First-principles data

CsLuO8S2 [C2/m] (+1.5% biaxial strain parallel to (100)) was studied in MACE-MPA-0+D3(BJ) (machine-learned potential), where its E_strain equals 1.407 meV atom⁻¹ and its half-trace of the in-plane stress tensor (compression negative) equals 0.804 GPa. In the lab, Si (Fd-3m) shows a smallest direct gap of 3.4 eV (300 K). Within GW (G0W0@LDA), 2H-elemental silicon is found to have a computed direct band gap of 1.536 eV.